We ran PBEsol on Ni$_{5}$In (Cmmm, No. 65) (spins alternating (100) planes) and found that its energy with respect to the ferromagnetically initialized state is 4.66 meV per Ni atom.